- TiHfCN (P4mm): PBEsol (remark: without LO-TO splitting) ω_max(Γ) 691 cm^-1
- YRu2P2 (I4/mmm, no. 139): PBEsol (remark: without LO-TO splitting) ω_max(Γ) 437 cm^-1
- AlNbO4 (aluminum orthoniobate) (P2/c, no. 13), -2% biaxial strain in the (100) plane: PBEsol (remark: without LO-TO splitting) ω_max(Γ) 830 cm^-1
- BaMgAg2 (R-3m, no. 166): HSE06 (remark: without LO-TO splitting) ω_max(Γ) 219 cm^-1